First-principles data

PBEsol + Landauer transport run on Zn solute at the bcc Mo Σ3 (110) twist boundary, substituting for Mo, 4.75 solute atoms per nm² (remark: the same calculation in r2SCAN missed its lab check on pure metals' clean boundaries; may not be converged) finished: specific resistance added to the clean boundary's = 0.279 fΩ m², specific resistance = 1.02 fΩ m², mean electron reflection probability = 55.0 %, Landauer conductance per area = 0.5390 ×10¹⁵ S/m²
r2SCAN + Landauer transport run on P solute at the Σ9 (114)[1-10] STGB in fcc Ir, substituting for Ir, 0.8 solute atoms per nm² (remark: this method missed its lab check on pure metals' clean boundaries; a lower structure may exist; may not be converged) finished: specific resistance added to the clean boundary's = 0.019 fΩ m², specific resistance = 0.569 fΩ m², mean electron reflection probability = 53.8 %, Landauer conductance per area = 0.9449 ×10¹⁵ S/m²